Within LDA, iron at the selenium position (Fe_{Se}) (site 1 of 2) in epsilon-indium(II) selenide (6.25% Fe) is found to have a net spin moment of the cell of 2.01 μB and a largest spin moment on one atom of 2.504 μB.

Chlorine at the oxygen position (Cl_{O}) (5-fold site) in tetragonal Ba2CuWO6 in I4/mmm, No. 139 (1 in 24) was studied in r2SCAN, where its lattice constant a equals 5.621 Å, its lattice constant c equals 8.834 Å, its mean distance from the doped site to its nearest neighbour equals 2.397 Å and its change in volume per atom equals 3.511 %.

Within r2SCAN+D3(BJ), a sheet of CaMgSbI in R-3m (1 layer) is found to have a calculated smallest direct gap of 2.648 eV.

Arsenic at the phosphorus position (As_{P}) in ferroelectric monopotassium phosphate (1 in 4) was studied in HSE06, where its calculated widest gap near the Fermi level equals 6.699 eV and its calculated gap between filled and empty levels equals 6.699 eV. In experiments on undoped KH2PO4 (I-42d), the optical gap is 7.0 eV (approximate one-photon absorption edge).

The (110) surface of CdSn3Se4 in P4/mmm (14.7 Å film) was studied in r2SCAN, where its calculated band gap equals 0.00 eV.

Within r2SCAN, neutral antisite lanthanum on the calcium sublattice (La_{Ca}) in trigonal Ca2LaSe3 in P-3m1, No. 164 (24-atom cell) is found to have a density of states within about 0.4 eV of the Fermi level of 0.294 states/eV per atom.

rhombohedral In3Ga2P4Sb(11-20) in R3m, No. 160 (6.2 Å film) was studied in r2SCAN+SOC, where its surface energy equals 0.60 J/m².

The (100) surface of MoMn2B4 in Immm (7.5 Å film) was studied in BEEF-vdW, where its magnetic moment equals 0.59 μB per atom.

Within HLE17, monoclinic MnAu2Ag6 in C2/m, No. 12 is found to have a density of states within about 0.2 eV of the Fermi level of 0.333 states/eV per atom and a largest spin moment on one atom of 4.340 μB.

Cadmium at the aluminum position (Cd_{Al}) (site 2 of 3) in monoclinic In2Al3P5 in Cm, No. 8 (1 in 9) was studied in r2SCAN, where its lattice constant a equals 13.29 Å, its lattice constant b equals 4.004 Å, its lattice constant c equals 9.793 Å, its mean distance from the doped site to its 4 nearest neighbours equals 2.546 Å and its change in volume per atom equals 1.365 %.

The (11-20) surface of Cd2HgS3 in P3m1 (8.3 Å film) was studied in PBEsol+D3(BJ), where its ionization energy equals 5.77 eV.

tetragonal Zn2InAl2(100) in I4/mmm, No. 139 (9.9 Å film) was studied in PBEsol, where its surface energy equals 0.98 J/m².